Calculated properties

r2SCAN predicts that SmNi9In2 (space group P4/mbm) has a number of electrons in occupied 5d states per Sm atom of 2.4, an occupied Sm 5d band center relative to the Fermi level of -2.81 eV, a number of electrons in occupied 3d states per Ni atom of 8.8, an occupied Ni 3d band center relative to the Fermi level of -2.09 eV, a number of electrons in occupied 5s states per In atom of 1.2 and an occupied In 5s band center relative to the Fermi level of -6.74 eV. r2SCAN+rVV10 predicts that CuC4N10H10Cl2 (space group P-1) has a number of electrons in occupied 3d states per Cu atom of 9.3, a barycentre of the filled part of the Cu 3d band referenced to the valence band edge E_v of -2.20 eV, a number of electrons in occupied 2p states per C atom of 2.6, a barycentre of the filled part of the C 2p band referenced to the valence band edge E_v of -5.86 eV, a number of electrons in occupied 2p states per N atom of 3.4 and a barycentre of the filled part of the N 2p band referenced to the valence band edge E_v of -5.38 eV. r2SCAN+rVV10 gives C8H12Li2N2O13 (space group P21/m) a number of electrons in occupied 1s states per H atom of 0.4 and a barycentre of the filled part of the H 1s band referenced to the valence band edge E_v of -6.49 eV. r2SCAN predicts that Hf2ON2 (space group P1) has a number of electrons in occupied 5d states per Hf atom of 1.9, a barycentre of the filled part of the Hf 5d band referenced to the valence band edge E_v of -3.22 eV, a number of electrons in occupied 2p states per O atom of 5.0, a barycentre of the filled part of the O 2p band referenced to the valence band edge E_v of -3.82 eV, a number of electrons in occupied 2p states per N atom of 4.2 and a barycentre of the filled part of the N 2p band referenced to the valence band edge E_v of -2.04 eV.